{"formula": "amorphous HfO2 with 6.7 OH per nm²", "case": "reaction O-H* + HfCl4 → O-HfCl3* + HCl at a full inhibitor layer of bis(dimethylamino)dimethylsilane (bound by SiMe2(NMe2)2 + H* → SiC4H12N* + C2H7N; 1.7 per nm²), 1.19 nm² cell, gas at 10 Pa", "xc": "transition-state theory on r2SCAN+rVV10", "remark": "not checked against measurements; one patch of a glass that a learned potential made; other bonds change too; with estimated vibrations", "log10 of the reverse rate constant in s⁻¹ (250 °C)": -3.1, "Arrhenius activation energy of desorption of the gaseous product (250 °C) [eV]": 0.30, "log10 of the prefactor of desorption of the gaseous product in s⁻¹ (250 °C)": 14.2, "log10 of the rate constant of desorption of the gaseous product in s⁻¹ (250 °C)": 11.3}
{"formula": "LuPtGa", "sg": "Pnma, orthorhombic", "case": "r2SCAN structure, axes b < a < c", "xc": "DFT (PBEsol)", "mean Fermi velocity [×10⁵ m/s]": 5.73}
{"formula": "InGaZnO₄ (amorphous, initially bare) after 2-for-1 substitution of F for O at 0.9 O sites per square nanometer", "case": "1.16 nm² cell", "xc": "r2SCAN+rVV10", "remark": "from a provisional projection; one patch of a glass that a learned potential made", "mean F-In ICOHP (added F bonded to 1 Ga, 1 In and 1 Zn, with at least one of those over 0.6 Å above it) [eV]": -3.06, "mean F-In bond order ICOBI (added F bonded to 1 Ga, 1 In and 1 Zn, with at least one of those over 0.6 Å above it)": 0.29, "mean F-Zn ICOHP (added F bonded to 1 Ga, 1 In and 1 Zn, with at least one of those over 0.6 Å above it) [eV]": -0.85, "mean F-Zn bond order ICOBI (added F bonded to 1 Ga, 1 In and 1 Zn, with at least one of those over 0.6 Å above it)": 0.09, "mean F-Ga ICOHP (added F bonded to 1 Ga, 1 In and 1 Zn, with at least one of those over 0.6 Å above it) [eV]": -2.16, "mean F-Ga bond order ICOBI (added F bonded to 1 Ga, 1 In and 1 Zn, with at least one of those over 0.6 Å above it)": 0.21}
{"formula": "HI adsorbed on Mo(110) already carrying 6.2 Br adatoms per square nanometre", "case": "1.12 nm² cell", "xc": "RPBE//rev-vdW-DF2", "remark": "the same calculation in rev-vdW-DF2 missed its lab check on clean surfaces; an adsorbed state may be short-lived", "change in adsorption energy from the clean surface (positive if weaker) [eV]": 0.50}
{"formula": "bare Pt(111) surface", "case": "ordered monolayer of the thiol C4H10S (R-SH → RS* + ½ H2, R = butyl), 5 molecules per nm², 1 per cell", "xc": "optB88-vdW on rev-vdW-DF2 geometries", "remark": "this kind of calculation missed its lab check; such changes were mostly too negative; noisy by about 0.05 eV", "change in work function on coating [eV]": -2.33}
{"formula": "wurtzite Zn0.67Mg0.33O with uncompensated vacancies on 4.17% of the O sites", "case": "stress-free, one quasi-random Zn32Mg16O46 cell", "xc": "DFT (LDA)", "remark": "not checked against measurements", "longitudinal sound speed along c at open circuit [km/s]": 6.50}
{"formula": "bare Cu(100) surface", "case": "ordered monolayer of the sulfonic acid C18H38O3S (R-SO3H → RSO3* + ½ H2, R = octadecyl), 3.94 molecules per nm², 1 per cell", "xc": "optB88-vdW on rev-vdW-DF2 geometries", "remark": "not checked against measurements; noisy by about 0.05 eV", "work function of the uncoated surface [eV]": 4.88}
{"formula": "tetragonal SrTiO3", "sg": "I4/mcm", "case": "vacancy of Sr, charge -1, spin 1/2, about C1 symmetry, nucleus: Sr with 12 O at 2.55 to 3.03 Å, 3.03 Å from the atom with the most spin", "xc": "PBEsol on HSE06 geometries", "remark": "this charge is never the stable one; some of the distortion may be the host's own; the isotropic part lacks core polarization", "isotropic ⁸⁷Sr hyperfine coupling a [MHz]": 1.89, "axial ⁸⁷Sr hyperfine coupling b (A∥ = a + 2b) [MHz]": 0.04}